Within BEEF-vdW, on RPBE's structures, the Al6Re (111) surface in Cmcm (slab: large) is found to have a Cl adsorption energy (BEEF-vdW) of -1.64 eV, a ΔE_OH* (BEEF-vdW) of -1.62 eV and a ΔE_Cl* − ΔE_OH* (BEEF-vdW) of -0.02 eV.
Within BEEF-vdW, on RPBE's structures, the Cd7Mg8AgTe16 (100) surface in P-4 (slab: large) is found to have a Cl adsorption energy (BEEF-vdW) of -0.82 eV.
Within BEEF-vdW, on RPBE's structures, the Al3Ni4Si (10-11) surface in R3 (slab: large) is found to have a Cl adsorption energy (BEEF-vdW) of -1.57 eV, a ΔE_OH* (BEEF-vdW) of -1.08 eV and a ΔE_Cl* − ΔE_OH* (BEEF-vdW) of -0.49 eV.
the Al4Zn2Co (111) surface in Cmcm (slab: large) was studied in BEEF-vdW, on RPBE's structures, where its Cl adsorption energy (BEEF-vdW) equals -1.61 eV, its ΔE_OH* (BEEF-vdW) equals -1.56 eV and its ΔE_Cl* − ΔE_OH* (BEEF-vdW) equals -0.05 eV.